{"formula": "monoclinic HfO2(-111) hydroxylated to 2.3 bridged and 2.3 terminal OH groups/nm²", "case": "C atom (bonded to 3 H and Si; one of 3 alike) of intact adsorbed SiMe3F, coverage 0.76 per nm²", "xc": "HSE06 ΔSCF on r²SCAN+rVV10 geometries", "remark": "its lab check passed, but had no case like this; at best metastable, as a reacted form is lower", "C 1s core-level binding energy (CLBE, from the surface's pre-adsorption vacuum level, aligned to one measured peak) [eV]": 290.08}
{"formula": "4H-SiC slab with a bare (11-20) face", "case": "surface C atom (bonded to 3 Si, and to Hf of the adsorbate; level with the adsorbate-free surface's top heavy atom) beside intact adsorbed HfCl4, coverage 0.93 per nm²", "xc": "PBEsol ΔSCF on r²SCAN+rVV10 geometries", "remark": "its lab check passed, but had no case like this", "C 1s core-level binding energy (CLBE, from the surface's pre-adsorption vacuum level, aligned to one measured peak) [eV]": 288.43, "C 1s core-level shift with respect to the substrate line [eV]": 0.33}
{"formula": "(-111)-oriented monoclinic ZrO2 after surface hydroxylation (4.5 × 10¹⁴ OH/cm² in bridging sites)", "case": "C atom (bonded to 3 H and C; one of 2 alike) of intact adsorbed ZnEt2, coverage 0.75 per nm²", "xc": "PBEsol ΔSCF on r²SCAN+rVV10 geometries", "remark": "its lab check passed, but had no case like this; a bond of the surface opens", "C 1s core-level binding energy (CLBE, from the surface's pre-adsorption vacuum level, aligned to one measured peak) [eV]": 288.98}
{"formula": "(0001) face of ruthenium with 25% of its hcp hollows filled by oxygen in a 2×2 superstructure", "case": "C atom (bonded to 3 H and Pt; C-Pt 2.12 Å) of intact adsorbed Pt(MeCp)Me3, coverage 0.99 per nm²", "xc": "r²SCAN ΔSCF on r²SCAN+rVV10 geometries", "remark": "its lab check passed, but had no case like this; partly dissociated, with a bond stretched by over 18%", "BE(C 1s) relative to the Fermi edge with single-line experimental calibration [eV]": 283.05}
{"formula": "fluorinated wurtzite ZnO(0001), with 5.6 bridging F per nm²", "case": "C atom (in C2H3O2; bonded to 2 O and C) of reacted acetic acid (split into C2H3O2 (on Zn) and H (on F)), coverage 0.92 per nm²", "xc": "PBEsol ΔSCF on r²SCAN+rVV10 geometries", "remark": "its lab check passed, but had no case like this; the slab has an unscreened polarization field; the slab's own field lowers the top's lines by roughly 0.2 eV against the substrate's; other products may be lower; less sure, as electrons probably drifted into a level that the hole pulls down", "C 1s core-level binding energy (CLBE, from the surface's pre-adsorption vacuum level, aligned to one measured peak) [eV]": 293.74}
{"formula": "hydroxylated α-Al2O3(0001) (15.3 bridging OH/nm²)", "case": "C atom (in a molecule with no bond to the surface; bonded to 3 H and Hf) of intact adsorbed Hf(MeCp)2Me(OMe), coverage 0.73 per nm²", "xc": "HSE06 ΔSCF on r²SCAN+rVV10 geometries", "remark": "its lab check passed, but had no case like this", "C 1s core-level binding energy (CLBE, from the surface's pre-adsorption vacuum level, aligned to one measured peak) [eV]": 287.66}
{"formula": "uncovered (100) face of copper", "case": "C atom (bonded to 3 H and N; one of 6 alike) of intact adsorbed HfCp(NMe2)3, coverage 0.99 per nm²", "xc": "r²SCAN ΔSCF on r²SCAN+rVV10 geometries", "remark": "its lab check passed, but had no case like this", "BE(C 1s) relative to the Fermi edge with single-line experimental calibration [eV]": 285.80}
{"formula": "β-Si3N4(0001) with 6.0 OH and 6.0 NH per nm²", "case": "C atom (bonded to 3 H and C; C-C 1.54 Å) of intact adsorbed AlEt3, coverage 0.67 per nm²", "xc": "PBEsol ΔSCF on r²SCAN+rVV10 geometries", "remark": "its lab check passed, but had no case like this; the surface is metastable, as it has a lower form", "C 1s core-level binding energy (CLBE, from the surface's pre-adsorption vacuum level, aligned to one measured peak) [eV]": 289.18}